Calculated properties

Within LAK + Boltzmann transport with a constant mean free path, sodium platinum germanide (Na$_3$Pt$_4$Ge$_4$) in I$\bar{4}$3m (r2SCAN structure) (remark: not checked against measurements) is found to have a transverse orbital magnetoresistance Δρ/ρ (averaged over three axes, with field times mean free path at 100 T nm) of 2.3 %, a transverse orbital magnetoresistance Δρ/ρ (averaged over three axes, with field times mean free path at 1000 T nm) of 33 %, a longitudinal orbital magnetoresistance Δρ/ρ (averaged over three axes, with field times mean free path at 100 T nm) of 1.4 % and a longitudinal orbital magnetoresistance Δρ/ρ (averaged over three axes, with field times mean free path at 1000 T nm) of 17 %.